Computed values

Task: estimate the DFT-r2SCAN result for the Co(Ir) defect in LaIrO4 in P21/c, #14 (1/4 substitution).
Answer: unit-cell parameter a 7.407 angstrom, b-axis lattice constant 5.596 angstrom, c 7.731 angstrom, average distance from the dopant site to its 6 nearest neighbors 2.004 angstrom and relative variation of the volume per atom -1.979 %

Q: What does WC give for the CuAlSeTe(0 1 0) surface in Cc, #9 (t_film = 4.1 Å)?
A: The ionisation energy is 5.49 eV.

Q: What does PBEsol+SOC give for Li3CeSb2 in P-3m1, #164?
A: The largest on-site spin moment is 0.811 μ_B and the largest orbital moment magnitude on any atom is 0.715 μ_B.

Q: What does vdW-DF2 give for the neutral V(N) defect (site 2 of 4) in ordered Hf0.375Zr0.625N in P-1, #2 (32-atom host supercell, chemical potentials taken from the elemental phases) (remark: doubtful: it includes the strain energy of another functional's geometry)?
A: The ΔEf is 3.20 eV.

Q: What does DFT-PBEsol give for the neutral V(La) defect (next to 3 As, 2 Bi and 1 Sb) in La4As2SbBi in P2/m, #10 (32-atom host supercell, chemical potentials taken from the elemental phases)?
A: The ΔEf is 5.47 eV.

Q: What does v2-sregTM give for ordered Na0.75Li0.25CN in Pm, #6?
A: The electron effective mass m* is 2.02 mₑ.

Q: What does DFT-r2SCAN give for the ordered CdSn0.5Si0.5As2(1 0 0) surface in I-4, #82 (t_film = 14.9 Å)?
A: The computed direct gap Eg,dir is 1.016 eV.

Q: What does HISS give for the SrAuAs(11-20) surface in P63/mmc, #194 (t_film = 8.9 Å)?
A: The computed direct gap Eg,dir is 1.108 eV.

Task: estimate the BEEF-vdW result for a neutral Al vacancy (site 1 of 2) in InAl3Sb4 in I-42m (32-atom cell, from the pure elements) (remark: doubtful: it includes the strain energy of another functional's geometry).
Answer: ΔEf 2.08 eV

Q: What does r2SCAN+SOC give for MoPd2Ge3 in Pmc21, #26?
A: The density of states N(E) averaged over approximately EF ± 0.4 eV is 0.294 states/eV per atom.

Q: What does r2SCAN+rVV10 give for CuAuF5 in C2/c?
A: The unit-cell parameter a is 6.720 angstrom, the b-axis lattice constant is 7.930 angstrom and the c is 6.859 angstrom.

Q: What does DFT-r2SCAN give for RbSnTe2S in P-1, #2?
A: The enthalpy of formation is -0.69 eV/atom.